Calculated properties

a shorted MFM stack of RuAl(110)/o-Hf₀.₅Zr₀.₅O₂(001) (Pca21)/RuAl(110) (6 cation planes thick, ordered alloy, CsCl-type RuAl strained to fit the film, abrupt single-domain model, polarization counted from cubic fluorite, at the interface that the polarization points toward) was studied in r²SCAN+rVV10 (remark: not checked against measurements; the film reconstructed here), where its surface density of contacts between the film's O and the electrode's Al equals 5.0 per nm², its closest O(film)···Al(electrode) contact equals 1.83 angstrom, its mean interfacial bond length between film O and electrode Al equals 1.91 angstrom, its surface density of contacts between the film's O and the electrode's Ru equals 7.6 per nm², its closest O(film)···Ru(electrode) contact equals 2.16 angstrom and its mean interfacial bond length between film O and electrode Ru equals 2.33 angstrom.
Within r²SCAN+rVV10, tetragonal (P4mm) KNbO₃(001) sandwiched between short-circuited Al(001) electrodes (17 cation planes thick, ending in NbO2, fcc Al strained to fit the film, abrupt single-domain model, at the interface that the polarization points toward) (remark: not checked against measurements) is found to have a surface density of contacts between the film's O and the electrode's Al of 12.7 per nm², a closest O(film)···Al(electrode) contact of 2.00 angstrom, a mean interfacial bond length between film O and electrode Al of 2.00 angstrom, a surface density of contacts between the film's Nb and the electrode's Al of 25.4 per nm², a closest Nb(film)···Al(electrode) contact of 2.83 angstrom and a mean interfacial bond length between film Nb and electrode Al of 2.83 angstrom.